MoCrIr6 (No. 123), -1.5% uniaxial deformation along [100] by DFT-r2SCAN -> magnetic moment 0.28 μB/atom
ScCr4C4 (I4/m), at 2 GPa by DFT-r2SCAN -> unit-cell edge length a 7.737 Å, cell parameter along the c axis 3.057 Å, volumetric mass density 5.462 g/cm^3, nearest-neighbor distance averaged over all atoms 1.953 Å, distance from chromium to the closest atom in its first coordination shell 1.885 Å, longest center-to-vertex distance in the Cr coordination polyhedron 1.946 Å
CrOs3 (No. 59) by SG4 -> computed VBM–CBM gap 0.00 eV
ordered AlP0.2Sb0.8 (No. 82), at 3 GPa by TASK -> computed smallest direct gap 2.313 eV
PbSrSTe (No. 160) by DFT-HSE06 -> computed VBM–CBM gap 2.30 eV
NbV2Sn6 (No. 21) by PET-OMat-S (machine-learned potential) -> lowest ω_opt(Γ) (< 0 if imaginary) 70.09 cm^-1
VZnCd2Sn3 (C2/m) by DFT-PBEsol (remark: not the ground state) -> formation energy per atom 0.21 eV/atom
In5Ga2P5As2 (No. 44) by BEEF-vdW (remark: doubtful: it includes the strain energy of another functional's geometry) -> formation energy per atom -0.24 eV/atom
ZnOsPd6 (No. 123) by MACE-MPA-0 (machine-learned potential) -> formation energy per atom -0.04 eV/atom
YTiGe (P4/nmm) by GAM -> computed VBM–CBM gap 0.00 eV
Nb3Ga4 (No. 71) by rMS-RPBEl -> mean atomic volume 16.4 Å³ per atom
ZrNi2Zn3 (P6/mmm) by DFT-HSE06 (remark: doubtful: the average over energy may be far from the value at the Fermi level itself, and can even change the other way) -> density of electronic states g(E) within roughly 0.2 eV on either side of the Fermi level 0.440 states/eV per atom